{"formula": "InGaZnO4 (R3m) with Ti on 6.25% of the Ga sites (7.7×10²⁰ cm⁻³)", "case": "crystal with Ga and Zn in separate layers, periodic array of neutral dopants, at the undoped r2SCAN lattice, no spin-orbit coupling", "xc": "LAK on r2SCAN geometries", "remark": "the same calculation in HSE06 missed its lab check", "calculated carrier-induced bandgap shift at matched electron density (undoped host, uniform neutralising background) [eV]": 0.010, "increase in the optical gap ΔEg,opt (undoped host, equal electron density in jellium) [eV]": 0.990, "electron optical effective mass (undoped host, same electron concentration, jellium background) [m_e]": 0.393, "unscreened ωp of the jellium-compensated pristine host at equal electron concentration [eV]": 1.64}
{"formula": "Mg-doped GaN (P63mc, 2.78% of Ga sites substituted, 1.2×10²¹ cm⁻³)", "case": "neutral dopants in a periodic supercell, undoped r2SCAN lattice parameters, without SOC", "xc": "LAK on r2SCAN geometries", "remark": "the same calculation in HSE06 missed its lab check", "calculated carrier-induced bandgap shift at matched hole density (undoped host, uniform neutralising background) [eV]": 0.027, "increase in the optical gap ΔEg,opt (undoped host, equal hole density in jellium) [eV]": 0.298, "hole optical effective mass (undoped host, same hole concentration, jellium background) [m_e]": 1.47, "unscreened free-carrier plasma energy of the dopant-free host under p-type jellium doping to the same carrier concentration [eV]": 1.07}
{"formula": "InGaZnO4:Si (R3m, 25% substitution on the Zn site, [Si] = 3.1×10²¹ cm⁻³)", "case": "gallium and zinc occupying different crystal layers, neutral dopant superlattice, r2SCAN cell parameters of the undoped host, SOC excluded", "xc": "TASK on r2SCAN geometries", "remark": "the same calculation in HSE06 missed its lab check", "calculated carrier-induced bandgap shift at matched electron density (undoped host, uniform neutralising background) [eV]": -0.173, "increase in the optical gap ΔEg,opt (undoped host, equal electron density in jellium) [eV]": 2.518, "electron optical effective mass (undoped host, same electron concentration, jellium background) [m_e]": 0.762, "unscreened ωp of the jellium-compensated pristine host at equal electron concentration [eV]": 3.33}
{"formula": "1.56 at.% Ga-substituted Si (Fd-3m, impurity density 7.7×10²⁰ cm⁻³)", "case": "neutral dopants in a periodic supercell, undoped r2SCAN lattice parameters, without SOC", "xc": "r2SCAN", "remark": "the same calculation in HSE06 missed its lab check", "calculated carrier-induced bandgap shift at matched hole density (undoped host, uniform neutralising background) [eV]": 0.016, "hole optical effective mass (undoped host, same hole concentration, jellium background) [m_e]": 0.366, "unscreened free-carrier plasma energy of the dopant-free host under p-type jellium doping to the same carrier concentration [eV]": 1.71}